DFT results

Sc2UO6 (space group P42/mnm) was studied in r2SCAN shifted to the HSE06 gap, where its ordinary-ray index of refraction at a wavelength of 589 nm equals 2.12 and its refractive index for 589 nm light polarised parallel to the c-axis equals 2.25.

Within r2SCAN+U+rVV10 shifted to the HSE06 gap, Co5FeO12 (space group C2/m) is found to have a refractive index along c* at a wavelength of 589 nm of 2.70, a refractive index along the b axis at 589 nm of 3.84 and a real part of the refractive index for E ∥ a at 589 nm of 3.84.

Ag5SbO5 (space group C2/m) was studied in r2SCAN shifted to the HSE06 gap, where its refractive index along the b axis at 589 nm equals 2.42, its RI at 589 nm (28° from the c axis) equals 2.56 and its refractive index at 589 nm for light polarized at 51° to a equals 2.78.

Sr6AsP2Cl3 (space group C2/m) was studied in r2SCAN+rVV10 shifted to the HSE06 gap, where its refractive index along c* at a wavelength of 589 nm equals 2.47, its refractive index along the b axis at 589 nm equals 2.60 and its real part of the refractive index for E ∥ a at 589 nm equals 2.60.

SnH4 (space group C2/c) was studied in r2SCAN+rVV10 shifted to the HSE06 gap, where its refractive index along the b axis at 589 nm equals 1.73, its RI at 589 nm (54° from the c axis) equals 1.73 and its refractive index at 589 nm for light polarized at 23° to a equals 1.75.

Within r2SCAN+U+rVV10 shifted to the HSE06 gap, CsPbVBr6 (space group C2) is found to have a refractive index for 589 nm light polarised parallel to the c-axis of 1.88, a real part of the refractive index for E ∥ a at 589 nm of 2.10 and a refractive index along the b axis at 589 nm of 2.15.

RbGdSe2 (space group P63/mmc) was studied in r2SCAN+rVV10 shifted to the HSE06 gap, where its ordinary-ray index of refraction at a wavelength of 589 nm equals 2.49 and its refractive index for 589 nm light polarised parallel to the c-axis equals 2.34.

AgBIF4 (space group C2/m) was studied in r2SCAN+rVV10 shifted to the HSE06 gap, where its refractive index along the b axis at 589 nm equals 1.61, its refractive index at 589 nm for light polarized at 22° to a equals 1.72 and its RI at 589 nm (31° from the c axis) equals 3.18.

BaCoF5 (space group P212121) was studied in r2SCAN+U shifted to the HSE06 gap, where its real part of the refractive index for E ∥ a at 589 nm equals 1.60, its refractive index along the b axis at 589 nm equals 1.64 and its refractive index for 589 nm light polarised parallel to the c-axis equals 1.63.

C9H14AgN3O5 (space group P-1) was studied in r2SCAN+rVV10 shifted to the HSE06 gap, where its refractive index at 589 nm for light polarized at 22° to a equals 1.60, its principal refractive index at 589 nm (31° from b) equals 1.94 and its RI at 589 nm (59° from the c axis) equals 2.00.

Within r2SCAN+rVV10 shifted to the HSE06 gap, Cs3KMo2S8 (space group P-3m1) is found to have an ordinary-ray index of refraction at a wavelength of 589 nm of 2.46 and a refractive index for 589 nm light polarised parallel to the c-axis of 2.50.

SrTiF5 (space group P21/c) was studied in r2SCAN+U shifted to the HSE06 gap, where its RI at 589 nm (18° from the c axis) equals 1.52, its refractive index along the b axis at 589 nm equals 1.52 and its refractive index at 589 nm for light polarized at 13° to a equals 1.55.